Simulation summary

compound, symmetry, case, theory, EA [eV], expt.
BaLaCuTe3, No. 62, "(001) slab, Ba-terminated, with Te beneath, from the bulk band edges", HSE06 hybrid DFT, 2.2, -
Bi2OSe2, No. 129, "(102) slab, Bi-terminated, with Bi and O beneath, from the bulk band edges", r2SCAN+rVV10, 3.4, -
La3ScO6, R-3, "(01-12) surface, ending in O (out of LaO2) over LaO (out of LaO2) and La, from the bulk band edges", HSE06 hybrid DFT, 0.6, -
ordered Hg0.5Cd0.5Te, No. 31, "(010) slab, terminated by half a plane of HgTe, with HgTe beneath, from the bulk band edges", r2SCAN+rVV10, 4.9, -
ordered Sc0.5Al0.5N, No. 26, "(100) slab, AlN-terminated, with ScN beneath, from the bulk band edges", HSE06 hybrid DFT, 2.6, -
BaZrF6 (barium hexafluorozirconate), No. 67, "(111) slab, terminated by F (out of BaF2), with F, BaF (out of BaF2) and Zr beneath, from the bulk band edges", HSE06 hybrid DFT, 1.5, -
Ba2SnS4, Ama2, "(110) surface, ending in S over S and S, from the bulk band edges", r2SCAN+rVV10, 3.4, -
wurtzite zinc selenide, -, "(10-10) slab, ZnSe-terminated, with ZnSe beneath, from the bulk band edges", r2SCAN meta-GGA, 4.0, ZnSe (F-43m): electron affinity = 4.09 eV (approximate value)